Calculations on monoclinic BaSrMgO3 (barium strontium magnesium oxide) (space group C2/c, #15) with HSE06 yield a net magnetic moment of 0.0 μB per atom. With r²SCAN+D4, we obtain for orthorhombic TiSe5 (titanium selenide) (space group Cmcm, #63) a net magnetic moment of 0.0 μB per atom.